First-principles data

Q: What does r²SCAN give for Al2BaCa [C2/m, #12]?
A: The total magnetic moment per atom is 0.00 Bohr magnetons per atom.

Task: estimate the r2SCAN+U result for AgCoF6Li [C2/c, #15].
Answer: total magnetic moment per atom 0.00 Bohr magnetons per atom

Q: What does r²SCAN give for IrMg2O6Zn [R3, #146]?
A: The total magnetic moment per atom is 0.00 Bohr magnetons per atom.

Task: estimate the r²SCAN result for Al2Ge2Y3 [Immm, #71].
Answer: total magnetic moment per atom 0.00 Bohr magnetons per atom

Task: estimate the r²SCAN result for SrCaZn [I4mm].
Answer: total magnetic moment per atom 0.01 Bohr magnetons per atom

Task: estimate the r2SCAN+rVV10 result for Ga2PdSr8 [C2/m, #12].
Answer: total magnetic moment per atom 0.00 Bohr magnetons per atom

Q: What does r²SCAN give for As2Ce2O2OsRh [P-4m2, #115]?
A: The total magnetic moment per atom is 0.24 Bohr magnetons per atom.

Q: What does r²SCAN give for Mn2O2Se [I4/mmm, #139]?
A: The total magnetic moment per atom is 0.00 Bohr magnetons per atom.

Q: What does r²SCAN give for Ba2CeNpO6 [Fm-3m, #225]?
A: The total magnetic moment per atom is 0.30 Bohr magnetons per atom.

Task: estimate the r2SCAN+U+rVV10 result for Co(O2)F2 [P2/c].
Answer: total magnetic moment per atom 0.60 Bohr magnetons per atom

Q: What does r²SCAN give for Ba4AgIn2 [I4/mmm]?
A: The total magnetic moment per atom is 0.00 Bohr magnetons per atom.

Task: estimate the r²SCAN result for Ca8Mg2Sr [C2/m, #12].
Answer: total magnetic moment per atom 0.00 Bohr magnetons per atom

Q: What does r²SCAN give for CZr3 [R-3m, #166]?
A: The total magnetic moment per atom is 0.00 Bohr magnetons per atom.

Task: estimate the r²SCAN result for Cr4Fe5 [I4/mmm, #139].
Answer: total magnetic moment per atom 1.35 Bohr magnetons per atom

Q: What does r2SCAN+rVV10 give for AlBa2Ga [R3m, #160]?
A: The total magnetic moment per atom is 0.00 Bohr magnetons per atom.

Task: estimate the r²SCAN result for C4Sc5Zr [C2/m, #12].
Answer: total magnetic moment per atom 0.00 Bohr magnetons per atom

Q: What does r2SCAN+U give for Gd3U2O10 [Cm]?
A: The total magnetic moment per atom is 0.40 Bohr magnetons per atom.

Q: What does r²SCAN give for LaCeCu2O2S2 [P4mm]?
A: The total magnetic moment per atom is 0.12 Bohr magnetons per atom.

Q: What does r²SCAN give for O6Ta2Ti [P-1, #2]?
A: The total magnetic moment per atom is 0.05 Bohr magnetons per atom.

Q: What does r²SCAN give for CaCo2In5 [Immm]?
A: The total magnetic moment per atom is 0.00 Bohr magnetons per atom.

Task: estimate the r2SCAN+U result for Cs2UMo3O12 [P2/c].
Answer: total magnetic moment per atom 0.11 Bohr magnetons per atom

Task: estimate the r2SCAN+rVV10 result for Br2Cl6Na [C2/c, #15].
Answer: total magnetic moment per atom 0.00 Bohr magnetons per atom

Task: estimate the r2SCAN+rVV10 result for AuCeI6 [P-1, #2].
Answer: total magnetic moment per atom 0.00 Bohr magnetons per atom

Task: estimate the r²SCAN result for Ag2AlLa2 [C2/m, #12].
Answer: total magnetic moment per atom 0.00 Bohr magnetons per atom